Simulation summary

* gaseous Fe(CO)(NO), name: carbonyl(nitrosyl)iron: binary-encounter-Bethe (BEB) theory on G0W0 levels//ωB97X-D3(BJ) (remark: not checked against measurements; spin-contaminated) maximum total electron ionization cross section σ_max 10.7 Å², electron impact energy at maximum σ_ion 98 eV
* gaseous Si2Cl6, name: hexachlorodisilane (HCDS): binary-encounter-Bethe (BEB) theory on Hartree-Fock orbitals with an ωB97M-V threshold (remark: this method missed its lab check) maximum total electron ionization cross section σ_max 22.2 Å²